Simulation summary

[DFT-LDA] orthorhombic HfO8Ti2V (Imm2) (remark: doubtful: it includes the strain energy of another functional's geometry): formation energy per atom = -3.30 eV/atom
[PBE+D3(BJ)] rhombohedral MoSTe (R3m): formation energy per atom = -0.59 eV/atom